Calculated properties

SrLaO2Br (Cmcm)
functional: HSE06
calculated energy band gap: 4.36 eV

CsLuCdTe3 (Cmcm)
functional: r2SCAN
calculated energy band gap: 1.91 eV